DFT results

HSE predicts that the Sn$_\text{Zr}$ defect in baddeleyite (zirconium dioxide) (charge -1, spin 1/2, about C1 symmetry, nucleus: Zr with 7 O at 2.07 to 2.27 Å, 3.52 Å from the atom with the most spin) (remark: this charge is never the stable one; the isotropic part lacks core polarization) has a ⁹¹Zr dipolar hyperfine term T (A∥ = a$_{iso}$ + 2T) of 0.32 MHz.